First-principles data

With r2SCAN+rVV10, we obtain for Si(110):H with one H on every top-layer Si atom, after uptake of 3.2 HF per nm² (1.25 nm² cell) (remark: a rebuilt layer, which a real surface needn't reach) a back bonds broken per computational cell of 4.

Calculations on a reorganized amorphous Si3N4 surface with NH2 and NH terminations after displacement of 2.6 NH2 nm⁻² by Br (1.16 nm² cell) with r2SCAN+rVV10 (remark: one patch of a glass that a learned potential made) yield a back bonds broken per computational cell of 0.0.

With r2SCAN+rVV10, we obtain for OH-terminated a-Al2O3 (rearranged) after substitution of F for 1.8 OH per nm² (1.11 nm² cell) (remark: one patch of a glass that a learned potential made) a back bonds broken per computational cell of 0.0.

Calculations on HBr/a-HfO2 (coverage 10.0 nm⁻², clean starting surface) (1.20 nm² cell) with r2SCAN+rVV10 (remark: a rebuilt layer, which a real surface needn't reach; one patch of a glass that a learned potential made) yield a back bonds broken per computational cell of 11.

Calculations on initially clean Al(110) after adsorption of 2.2 Cl atoms per nm² (0.90 nm² cell) with r2SCAN+rVV10 yield a back bonds broken per computational cell of 0.0.